First-principles data

[PET-OMat-S+D3(BJ) (machine-learned potential)] O6Sr2TiZr [Fm-3m], +2% (111) biaxial strain: cell volume per atom = 13.4 A^3/atom
[r2SCAN] NbSe4V [P21/c]: formation energy per atom = -0.81 eV atom⁻¹
[SevenNet-0 (machine-learned potential)] Al2GaInO6 [Cm], -3% (010) biaxial strain: E_strained − E_unstrained = 18.24 meV per atom, mean biaxial stress (tension positive) = -8.775 GPa
[PBEsol] Ge2N4Si [Cc]: electron effective mass = 0.30 m₀
[HSE06@PBE] CaMoO6Pb2 [Fm-3m]: calculated minimum direct band gap = 3.526 eV
[LDA] S5SeSn2V [P3m1]: calculated E_gap = 0.00 eV
[SevenNet-0 (machine-learned potential)] AlGaO6Zn3 [R3m], +1.5% strain applied along the [0001] axis: cell volume per atom = 11.3 A^3/atom
[r2SCAN] MnNbSi2 [P21]: near-Fermi-level density of states (DOS, window half-width ≈ 0.2 eV) = 0.433 states/eV per atom, spin polarization P close to the Fermi level = 11.41 %, maximum local spin moment = 2.449 Bohr magnetons